Computed values

| Compound | Case | Functional | Remark | Surface reaction barrier starting from the adsorbed state [eV] |
|---|---|---|---|---|
| aminated monoclinic HfO2(001), with 3.8 bridging NH2 and 3.8 bridging OH per nm² | reaction O-H* + MoF6 → O-MoF5* + HF, 1.06 nm² cell | optB88-vdW//r²SCAN+rVV10 | r2SCAN+rVV10 missed its lab check on barriers; a lower path may exist; includes a surface proton's move; the slab has a lower form | 0.74 |